Formula, Symmetry, System, Method, Directionally averaged hole effective mass (harmonic mean) [m₀], lab value
rutile TiO2, P42/mnm, at 3 GPa, DFT-PBEsol, 2.675, "TiO2 (anatase, I41/amd) at ambient pressure: hole mass 0.8 m_e"